* Ca2Ag2AlSn3 in Cm, #8, 0.5 GPa: HSE06 hybrid DFT calculated VBM–CBM gap 0.00 eV
* UNCl in P4/nmm: PBEsol+SOC net magnetization 0.50 μ_B/atom
* tetragonal PtS, biaxially strained by -0.75% in the (001) plane: GW (G0W0 from PBE) calculated smallest valence-to-conduction band gap at the same k-point 1.156 eV; vs experiment: unstrained PtS (tetragonal, B17, P42/mmc): optical gap = 0.8 eV (polycrystal)
* Rb2SrSn2S4 in C2/m, #12, biaxially strained by +1% in the (001) plane: GW (G0W0 from HSE06) calculated VBM–CBM gap 1.97 eV